Formula; Symmetry; System; Functional; Remark; Axial ⁹¹Zr hyperfine coupling b (A∥ = a + 2b) [MHz]
monoclinic ZrO2; P21/c; vacancy of O next to interstitial H, charge -2, spin 1/2, on the O site with 4 Zr at a mean 2.21 Å, about C1 symmetry, nucleus: Zr with 6 O at 2.08 to 2.27 Å, 3.44 Å from the atom with the most spin; PBEsol on HSE06 geometries; "hardly checked against measurements for such a metal; the orbital term is left out, and may be large; the isotropic part lacks core polarization"; -4.91